First-principles data

compound & space group & method & ΔEf [eV/atom] \\
\hline
PtNi₃Zn₄ & #146 & PET-OMat-S (machine-learned potential) & -0.21 \\